DFT results

GGA-PBEsol run on ordered W0.5Mo0.5Al5 (P312), neutral vacant Al site (site 4 of 5), 36 atoms/cell finished: average DOS within approximately ±0.4 eV of the Fermi level = 0.287 states/eV per atom
DFT-LDA run on GaAgOSe (R3m) finished: average DOS within approximately ±0.4 eV of the Fermi level = 0.265 states/eV per atom